## Ti2WSn in P4/mmm
r²SCAN results
number of electrons in occupied 5p states per Sn atom: 3.1
centroid of the occupied Sn 5p PDOS (EF = 0): -3.61 eV

## Bi1 Ca2 in I4/mmm, #139
r²SCAN+rVV10 results
number of electrons in occupied 6s states per Bi atom: 1.8
DOS-weighted average of E − E_VBM over occupied Bi 6s states: -10.69 eV
number of electrons in occupied 6p states per Bi atom: 5.0
DOS-weighted average of E − E_VBM over occupied Bi 6p states: -2.15 eV

## Ag2 Au1 Ba3 Sr3 in P-62m, #189
r²SCAN results
number of electrons in occupied 5p states per Ba atom: 6.0
centroid of the occupied Ba 5p PDOS (EF = 0): -14.57 eV
number of electrons in occupied 4d states per Ag atom: 9.9
centroid of the occupied Ag 4d PDOS (EF = 0): -4.84 eV
number of electrons in occupied 5d states per Au atom: 9.9
centroid of the occupied Au 5d PDOS (EF = 0): -4.57 eV

## Ba1 Ga2 O14 P4 in P-1, #2
r²SCAN results
number of electrons in occupied 5p states per Ba atom: 6.0
DOS-weighted average of E − E_VBM over occupied Ba 5p states: -10.20 eV
number of electrons in occupied 4s states per Ga atom: 0.5
DOS-weighted average of E − E_VBM over occupied Ga 4s states: -7.39 eV
number of electrons in occupied 4p states per Ga atom: 0.8
DOS-weighted average of E − E_VBM over occupied Ga 4p states: -5.24 eV

## KNaCoCl4 in P21/m
r²SCAN+U+rVV10 results
number of electrons in occupied 3p states per K atom: 6.0
DOS-weighted average of E − E_VBM over occupied K 3p states: -11.70 eV
number of electrons in occupied 3d states per Co atom: 7.2
DOS-weighted average of E − E_VBM over occupied Co 3d states: -2.67 eV
number of electrons in occupied 3p states per Cl atom: 5.7
DOS-weighted average of E − E_VBM over occupied Cl 3p states: -1.65 eV

## SrInSn in P-6m2
r²SCAN results
number of electrons in occupied 5s states per In atom: 1.2
centroid of the occupied In 5s PDOS (EF = 0): -6.51 eV
number of electrons in occupied 5p states per In atom: 2.5
centroid of the occupied In 5p PDOS (EF = 0): -2.90 eV
number of electrons in occupied 5s states per Sn atom: 1.3
centroid of the occupied Sn 5s PDOS (EF = 0): -8.05 eV

## Nb1 Sn1 Ti1 Zn1 in Pmmm, #47
r²SCAN results
number of electrons in occupied 5s states per Sn atom: 1.4
centroid of the occupied Sn 5s PDOS (EF = 0): -8.58 eV
number of electrons in occupied 5p states per Sn atom: 3.3
centroid of the occupied Sn 5p PDOS (EF = 0): -3.64 eV

## As6 Sc5 Zr5 in Amm2, #38
r²SCAN results
number of electrons in occupied 3d states per Sc atom: 1.9
centroid of the occupied Sc 3d PDOS (EF = 0): -1.93 eV
number of electrons in occupied 4d states per Zr atom: 3.3
centroid of the occupied Zr 4d PDOS (EF = 0): -2.23 eV
number of electrons in occupied 4s states per As atom: 1.5
centroid of the occupied As 4s PDOS (EF = 0): -11.83 eV

## Cs2 Li1 Nb1 S4 in P-1, #2
r²SCAN+rVV10 results
number of electrons in occupied 5p states per Cs atom: 6.0
DOS-weighted average of E − E_VBM over occupied Cs 5p states: -7.22 eV
number of electrons in occupied 4d states per Nb atom: 3.9
number of electrons in occupied 3p states per S atom: 4.8
DOS-weighted average of E − E_VBM over occupied S 3p states: -1.37 eV

## Ca3 Cd8 Pt4 in Fm-3m, #225
r²SCAN results
number of electrons in occupied 5d states per Pt atom: 9.5
centroid of the occupied Pt 5d PDOS (EF = 0): -2.95 eV
number of electrons in occupied 4d states per Cd atom: 10
centroid of the occupied Cd 4d PDOS (EF = 0): -9.14 eV

## LiLaTe in P-6m2
r²SCAN+rVV10 results
number of electrons in occupied 5p states per Te atom: 4.5
centroid of the occupied Te 5p PDOS (EF = 0): -4.61 eV

## CdPdCl4 in P21/c
r²SCAN+rVV10 results
number of electrons in occupied 4d states per Cd atom: 10
DOS-weighted average of E − E_VBM over occupied Cd 4d states: -8.10 eV
number of electrons in occupied 4d states per Pd atom: 8.8
DOS-weighted average of E − E_VBM over occupied Pd 4d states: -2.06 eV
number of electrons in occupied 3p states per Cl atom: 5.5
DOS-weighted average of E − E_VBM over occupied Cl 3p states: -3.30 eV